anatase TiO2 supercell of 16 formula units with 1 Ga and 1 V substituting for Ti, lowest arrangement found, stress-free, space group P1 by r²SCAN+rVV10 (remark: not checked against measurements) => mean bond distance around Ti 1.943 Å, CN_eff(Ti) 5.9, mean bond distance around V 1.832 Å, CN_eff(V) 5.2, mean bond distance around Ga 1.964 Å, CN_eff(Ga) 5.7